Simulation summary

Compound & Space group & System & experimental value & Functional & E$_{form}$ [eV per atom] \\
\hline
TiZr$_{2}$ & P$\bar{6}$2m, hexagonal & - & - & DFT (r2SCAN) & 0.06 \\
CaV1.75Al0.25O4 & P21/c & random alloy & - & r²SCAN+U & -2.88 \\
Si$_{0.067}$Sn$_{0.933}$ & Fd$\bar{3}$m, cubic & substitutionally disordered alloy & - & DFT (r2SCAN) & 0.03 \\
Sn0.738Hf0.262O2 & P42/mnm & random alloy & - & DFT (r2SCAN) & -2.35 \\
palladium ditelluride (PdTe$_{2}$) & P$\bar{3}$m1, trigonal & - & formation enthalpy = -75.75 kJ/mol (298.15 K, solution calorimetry) & r²SCAN+rVV10 & -0.35 \\
chalcopyrite magnesium silicon phosphide & - & - & - & DFT (r2SCAN) & -0.53 \\
Ti$_{0.75}$Sc$_{0.25}$Pd$_{2}$In & Fm$\bar{3}$m, cubic & substitutionally disordered alloy & - & DFT (r2SCAN) & -0.69 \\
Nb$_{0.278}$Ta$_{0.722}$Ge$_{2}$ & P6$_{2}$22, hexagonal & substitutionally disordered alloy & - & DFT (r2SCAN) & -0.23 \\